Calculated properties

gaseous c-C2H4O⁺ (doublet, cation of: ethylene oxide) was studied in ωB97X-D3(BJ), where its Hirshfeld (stockholder) charge of each CH2 group equals 0.40 e, its Hirshfeld partial charge on oxygen equals 0.21 e, its Hirshfeld spin per CH2 unit equals 0.09 and its Hirshfeld ρ_s(O) equals 0.81.